## 6-atom Mg nucleus on H-terminated Si(111) (1 H per top Si), lowest total energy among the structures sampled, no cluster-surface reaction
HSE06+D3(BJ)//r2SCAN+rVV10 results
remark: the same calculation in r2SCAN+rVV10 missed its lab check; a larger cell may hold a lower, longer shape
per-atom dissociation energy of the supported cluster into isolated adatoms: 0.32 eV
cluster binding energy per atom with respect to atoms in vacuum (> 0 if bound): 0.62 eV

## Ru_6 cluster on α-cristobalite SiO2(101) functionalized with F at 4.9 per nm², lowest total energy among the structures sampled, no cluster-surface reaction
r2SCAN+rVV10 results
remark: this method missed its lab check; rests on an intact structure that is metastable against reacting with the surface
per-atom dissociation energy of the supported cluster into isolated adatoms: 2.99 eV
formation energy per atom relative to the bulk metal: 3.17 eV
cluster binding energy per atom with respect to atoms in vacuum (> 0 if bound): 3.50 eV
energy to split into supported clusters of 4 and 2 atoms: 5.99 eV
energy to split into supported clusters of 3 and 3 atoms: 5.35 eV